Task: estimate the PET-OMat-S (machine-learned potential) result for TaZrC2 (R-3m).
Answer: volume 12.1 Å³/atom

Task: estimate the r2SCAN result for In9MgLa2 (P-3m1).
Answer: volume 26.4 Å³/atom